Calculated properties

1. InGaZnO4 quenched into the amorphous state at 270 K ps⁻¹, Ga atom (bonded to 4 O; 3.08 Å from the defect) at interstitial H (charge -1; as H on metal; nearest metals In at 1.8 Å, Zn at 2.1 Å, In at 2.8 Å, Ga at 3.1 Å and Zn at 3.3 Å): r²SCAN (remark: such values missed their lab check; a learned potential made the glass; usually not the lowest form at this charge; includes a lasting rearrangement of the glass) C_Q(⁷¹Ga) 20.3 MHz, asymmetry parameter η of the electric field gradient tensor 0.32